Simulation summary

| Crystal | Space group | Case | Method | Remark | Result |
|---|---|---|---|---|---|
| self-standing TiO2(100) film of 6 cationic layers derived from the bulk brookite structure | - | Miller indices based on a 9.2 × 5.4 × 5.1 Å unit cell, each surface carrying 1 extra O in peroxide form per 28 Å² cell | HSE06 on r2SCAN+rVV10 geometries | not checked against measurements | surface energy per unit area (mean of both faces, relative to the crystal and free O2 at 0 K) 1.36 J m-2; reaction energy per O added to the bare film as a peroxide from O2 (negative if favourable) 0.656 eV; absolute vacuum-level difference between the two surfaces 0.01 eV; Δ(E_vac − E_VBM) relative to the bare film (bulk VBM, mean of the two faces) 0.12 eV |
| unsupported 5-cation-layer Hf0.5Zr0.5O2 (111) slab cleaved from the monoclinic P21/c phase | - | alternating Hf and Zr planes, +1.5% biaxial strain, clean surfaces | r2SCAN+rVV10 | not checked against measurements | surface energy per unit area (mean of both faces, relative to the equally strained crystal) 1.69 J m-2; energy above the unstrained bulk P21/c phase 548.2 meV per cation; E_bulk(parent crystal, same strain) − E_bulk(monoclinic P21/c, unstrained) 15.5 meV per cation; absolute vacuum-level difference between the two surfaces 0.00 eV |
| a free-standing (110) film of 6 cation layers cut from tetragonal (P42/nmc) HfO2 | - | indexed on a 3.6 × 3.6 × 5.2 Å cell, with 2 × (O added as a peroxide) on each face per 26 Å² cell | one-shot HSE06 on r2SCAN+rVV10 orbitals and geometries | not checked against measurements | surface energy per unit area (mean of both faces, relative to the crystal and free O2 at 0 K) 2.02 J m-2; energy above the monoclinic bulk (space group P21/c), with O2 referenced to the free molecule at 0 K 702.9 meV per cation; bulk energy of the parent phase with respect to monoclinic P21/c bulk 155.5 meV per cation |
| freestanding (100)-oriented rutile GeO2 (P42/mnm) film 6 cation layers thick | - | bare surfaces | r2SCAN on r2SCAN+rVV10 geometries | not checked against measurements | surface energy per unit area (mean of both faces) 1.19 J m-2; energy difference ΔE relative to the bulk tetragonal rutile (P42/mnm) phase 314.4 meV per cation; absolute vacuum-level difference between the two surfaces 0.00 eV |
| free-standing (001) slab of tetragonal (P42/nmc) ZrO2 with 12 cation layers | - | indexed with a = 3.6 Å, b = 3.6 Å, c = 5.2 Å, no adsorbates | r2SCAN on r2SCAN+rVV10 geometries | not checked against measurements | surface energy per unit area (mean of both faces) 1.38 J m-2; energy above the bulk monoclinic (P21/c) polymorph 265.5 meV per cation; bulk energy of the parent phase with respect to monoclinic P21/c bulk 79.8 meV per cation; absolute vacuum-level difference between the two surfaces 0.00 eV |
| vanadium disilicide (VSi2) | P6222 | (10-13)-oriented surface, outer planes as cut: V/Si2/Si/V2 at depths of 0.0/0.3/0.6/0.9 Å | optB88-vdW//rev-vdW-DF2 | not checked against measurements | surface energy per unit area (at mid-range chemical potentials) 2.43 J m-2 |
| isolated AlN(10-10) slab of 6 cation planes built from the P6_3mc wurtzite phase | - | 2×1 slab model with a 31 Å² cross section, 3 HF added to each of its two faces | r2SCAN+rVV10 | not checked against measurements | surface energy per unit area (mean of both faces, relative to the crystal and free HF at 0 K) -1.52 J m-2; energy with respect to bulk wurtzite (P63mc) and gas-phase HF at 0 K -243.7 meV per cation; E_ads per HF on the clean slab (negative if exothermic) -2.670 eV |
| a free-standing (001) film of 10 cation layers cut from rutile (P42/mnm) SnO2 | - | bare | PBEsol on r2SCAN+rVV10 geometries | not checked against measurements | surface energy per unit area (mean of both faces) 1.98 J m-2; energy difference ΔE relative to the bulk tetragonal rutile (P42/mnm) phase 557.4 meV per cation; absolute vacuum-level difference between the two surfaces 0.00 eV |